* reaction Ru(chd)* → Ru* + chd* on Al/Ru-terminated RuAl(110), chd: 1,3-cyclohexadiene: rev-vdW-DF2 length of the breaking Ru-C bond in the transition state 2.86 Å, abs(ν_imag) at the TS, rigid slab 49 cm⁻¹, Bader charge on the adsorbate in the transition state (net) -0.97 e, zero-point vibrational energy correction to the forward reaction barrier -0.07 eV